VAu4 intermetallic in I4/m, No. 87, (1 1 0) facet, d_slab = 13.8 Å / PBE / mean nearest-neighbour (NN) spacing: 2.814 Å / slab thickness between the outermost nuclei: 12.72 Å / minimum nearest-neighbour distance: 2.751 Å
rutile-type silica(0 0 1) surface, d_slab = 4.0 Å / PBE / mean nearest-neighbour (NN) spacing: 1.664 Å / slab thickness between the outermost nuclei: 2.982 Å / minimum nearest-neighbour distance: 1.634 Å
HfNb2 intermetallic in P-3m1, No. 164, (11-20) facet, d_slab = 4.7 Å / PBEsol / mean nearest-neighbour (NN) spacing: 2.679 Å / slab thickness between the outermost nuclei: 2.509 Å / minimum nearest-neighbour distance: 2.616 Å
PbGe2C(11-20) surface in P-6m2, No. 187, d_slab = 5.9 Å / PBE / mean nearest-neighbour (NN) spacing: 2.141 Å / slab thickness between the outermost nuclei: 5.141 Å / minimum nearest-neighbour distance: 1.895 Å
CrCoCu intermetallic in Imm2, No. 44, (1 0 0) facet, d_slab = 3.7 Å / PBEsol (remark: doubtful) / mean nearest-neighbour (NN) spacing: 2.219 Å / slab thickness between the outermost nuclei: 2.604 Å / minimum nearest-neighbour distance: 1.856 Å
corundum-type indium(III) oxide(0001) surface in R-3c, No. 167, d_slab = 7.2 Å / PBEsol / mean nearest-neighbour (NN) spacing: 2.068 Å / slab thickness between the outermost nuclei: 4.911 Å / minimum nearest-neighbour distance: 1.993 Å
InN in F-43m, (110) surface, 5.3 Å film / PBE / mean nearest-neighbour (NN) spacing: 2.112 Å / slab thickness between the outermost nuclei: 3.689 Å / minimum nearest-neighbour distance: 2.083 Å
ordered PbS0.5Se0.5(1 1 0) surface in P4mm, No. 99, d_slab = 18.4 Å / PBE / mean nearest-neighbour (NN) spacing: 2.837 Å / slab thickness between the outermost nuclei: 15.36 Å / minimum nearest-neighbour distance: 2.742 Å
half-Heusler TiPtGe(1 1 0) surface in F-43m, No. 216, d_slab = 8.4 Å / PBEsol / mean nearest-neighbour (NN) spacing: 2.500 Å / slab thickness between the outermost nuclei: 6.326 Å / minimum nearest-neighbour distance: 2.474 Å
In6PN5(10-10) surface in P31m, No. 157, d_slab = 10.9 Å / PBEsol / mean nearest-neighbour (NN) spacing: 2.148 Å / slab thickness between the outermost nuclei: 9.296 Å / minimum nearest-neighbour distance: 2.051 Å
TiMnZnPb in Pmm2, (110) surface, 7.1 Å film / PBEsol (remark: doubtful) / mean nearest-neighbour (NN) spacing: 2.681 Å / slab thickness between the outermost nuclei: 5.595 Å / minimum nearest-neighbour distance: 2.571 Å
MoSTe in P-3m1, No. 164, nanosheet, 4L / PBE+D3(BJ) / mean nearest-neighbour (NN) spacing: 2.517 Å / thickness t measured between outermost atomic centres: 23.08 Å / mean interlayer distance: 6.610 Å
PtPdTe4 (platinum palladium telluride) in P21/c, No. 14, (0 0 1) facet, d_slab = 13.3 Å / PBEsol / mean nearest-neighbour (NN) spacing: 2.685 Å / slab thickness between the outermost nuclei: 11.67 Å / minimum nearest-neighbour distance: 2.648 Å
TiMoCoAu intermetallic in P4mm, No. 99, (1 1 0) facet, d_slab = 4.5 Å / PBE / mean nearest-neighbour (NN) spacing: 2.478 Å / slab thickness between the outermost nuclei: 2.381 Å / minimum nearest-neighbour distance: 2.291 Å
PdPtF6 in R-3, (11-20) surface, 13.2 Å film / PBE / mean nearest-neighbour (NN) spacing: 1.962 Å / slab thickness between the outermost nuclei: 13.00 Å / minimum nearest-neighbour distance: 1.868 Å
Bi2InSbTe6 in Cm, No. 8, nanosheet, 1-layer / PBE+D3(BJ) / mean nearest-neighbour (NN) spacing: 3.004 Å / thickness t measured between outermost atomic centres: 7.471 Å / lattice constant a: 4.305 Å / cell parameter along the b axis: 7.428 Å
YInN2 in P4/mmm, (110) surface, 9.5 Å film / PBEsol / mean nearest-neighbour (NN) spacing: 2.312 Å / slab thickness between the outermost nuclei: 7.172 Å / minimum nearest-neighbour distance: 2.276 Å
sodium tetraselenophosphate(1 0 0) surface in P-421c, No. 114, d_slab = 11.1 Å / PBE / mean nearest-neighbour (NN) spacing: 2.515 Å / slab thickness between the outermost nuclei: 10.24 Å / minimum nearest-neighbour distance: 2.212 Å
CuSn4 intermetallic, film with its surfaces parallel to the (110) planes, roughly 8 Å in thickness, outermost Sn sites occupied by Al / PBEsol / mean nearest-neighbour (NN) spacing: 2.621 Å / thickness t measured between outermost atomic centres: 7.102 Å / substituent–host NN distance in the slab: 2.499 Å
ThRhSi3 in I4mm, (100) surface, 8.5 Å film / r²SCAN / mean nearest-neighbour (NN) spacing: 2.505 Å / slab thickness between the outermost nuclei: 6.487 Å / minimum nearest-neighbour distance: 2.264 Å
rutile vanadium dioxide(1 0 0) surface, d_slab = 4.6 Å / PBE / mean nearest-neighbour (NN) spacing: 1.803 Å / slab thickness between the outermost nuclei: 4.198 Å / minimum nearest-neighbour distance: 1.798 Å
HfO2 in P-3m1, sheet, 2 layers / PBE+D3(BJ) / mean nearest-neighbour (NN) spacing: 2.100 Å / thickness t measured between outermost atomic centres: 6.641 Å / mean interlayer distance: 4.706 Å
silver bismuth sulfide(11-20) surface in R-3m, No. 166, d_slab = 6.2 Å / PBEsol / mean nearest-neighbour (NN) spacing: 2.433 Å / slab thickness between the outermost nuclei: 3.878 Å / minimum nearest-neighbour distance: 2.326 Å
Sc2InY2N5 (scandium indium yttrium nitride) in Immm, No. 71, (0 1 0) facet, d_slab = 7.0 Å / PBEsol / mean nearest-neighbour (NN) spacing: 2.255 Å / slab thickness between the outermost nuclei: 4.712 Å / minimum nearest-neighbour distance: 2.200 Å